CO on ZrSi2(021) (axes c < a < b), Si termination was studied in RPBE//rev-vdW-DF2 (remark: the same calculation in rev-vdW-DF2 missed its lab check), where its adsorption energy (negative if bound) equals -0.70 eV and its formation energy (against CH4(g), H2O(g) and H2(g)) equals 2.02 eV.